Calculated properties

With DFT (r2SCAN), we obtain for the (230) surface of Zn3WN4 (Pmn21) a surface energy of 1.07 J/m². With r2SCAN+rVV10, we obtain for Rb4Y2CdHfO8 (Cmce) a density of 6.04 g/cm³, an energy above competing phases of 19 meV/atom and a cohesive energy of 5.36 eV/atom. With the study of adsorption in HSE06 (starting from r2SCAN's structures), we obtain for the (100) surface of Bi₃SnTa₃WO₁₆ (#2) an adsorption energy of OH by HSE06 of 1.68 eV. With DD-RSH-CAM with spin-orbit coupling, we obtain for AgInSi₂O₆ (#15) a calculated band gap of 5.70 eV.